Computed values

With r2SCAN meta-GGA, we obtain for L12 Ni₃Ge a DOS near E_F (about ±0.4 eV) of 0.644 states/eV per atom. With HSE12, we obtain for a neutral Sn-site vacancy in Zr₅Sn₃Si [P6₃/mcm] (36-atom host supercell) a DOS near E_F (about ±0.4 eV) of 0.462 states/eV per atom. Calculations on ordered CuTa₁.₅Nb₀.₅Sb₃ [Fmm2] with r2SCAN meta-GGA yield a DOS near E_F (about ±0.4 eV) of 0.509 states/eV per atom and a formation energy referenced to the P-4m2 phases of CuNb₂Sb₃ and CuTa₂Sb₃ of -0.937 meV atom⁻¹. With LDA+U, we obtain for SrCu₂O₃ [Cmmm] a DOS near E_F (about ±0.4 eV) of 0.302 states/eV per atom. With r2SCAN+SOC, we obtain for Zr replacing La in LaPd₇ [Fm-3m] (site fraction 1/4) a DOS near E_F (about ±0.4 eV) of 0.958 states/eV per atom. With DFT (PBEsol), we obtain for Fe₇GaN₂ [Fm-3m] a DOS near E_F (about ±0.4 eV) of 1.120 states/eV per atom, a spin polarisation in the vicinity of the Fermi level of -14.00 % and a largest on-site spin moment of 3.002 μ_B. Calculations on Hf substituting for La (8-fold site) in La4CuO7 [C2/m] (1 in 12) with DFT (PBEsol) yield a DOS near E_F (about ±0.4 eV) of 0.096 states/eV per atom. With DFT (PBEsol), we obtain for neutral antisite P on the S sublattice (site 2 of 3) in a sheet of AgP₂VS₆ (20-atom host supercell) (remark: not the ground state) a DOS near E_F (about ±0.4 eV) of 0.340 states/eV per atom, a spin polarisation in the vicinity of the Fermi level of 10.65 %, a cell spin magnetic moment of 2.729 μ_B and a largest on-site spin moment of 1.432 μ_B.